Simulation summary

Q: What does PBEsol give for Hf2GaSi3 (R-3m)?
A: The electrical resistivity at 300 K is 45 μΩ-cm.

Q: What does PBEsol give for Ni5InTe (#123)?
A: The electrical resistivity at 300 K is 18 μΩ-cm.

Task: estimate the r2SCAN result for La2CuSi3 (#187).
Answer: electrical resistivity at 300 K 35 μΩ-cm

Q: What does r2SCAN give for ordered RuGe0.5Sn0.5 (#123)?
A: The electrical resistivity at 300 K is 10 μΩ-cm.

Task: estimate the r2SCAN result for AgPd (#141).
Answer: electrical resistivity at 300 K 3 μΩ-cm

Task: estimate the r2SCAN result for BaCaAgAu2 (I-4m2).
Answer: electrical resistivity at 300 K 20 μΩ-cm

Q: What does PBEsol give for W2TaB2 (#127)?
A: The electrical resistivity at 300 K is 31 μΩ-cm.

Task: estimate the r2SCAN result for HfNi4Cu (#216) (in the TaNi4Cu lattice).
Answer: electrical resistivity at 300 K 12 μΩ-cm

Task: estimate the PBEsol result for AlAu (#164) (SL with (m, n) = (4, 4)).
Answer: electrical resistivity at 300 K 9 μΩ-cm
In the lab, AlAu (monoclinic B31, P21/m) shows a resistivity of 12.4 μΩ cm.

Task: estimate the PBEsol result for HfMoC (#69).
Answer: electrical resistivity at 300 K 42 μΩ-cm

Task: estimate the r2SCAN result for TiNbW2N4 (Pmm2).
Answer: electrical resistivity at 300 K 69 μΩ-cm

Task: estimate the PBEsol result for La2RuGe (#38).
Answer: electrical resistivity at 300 K 105 μΩ-cm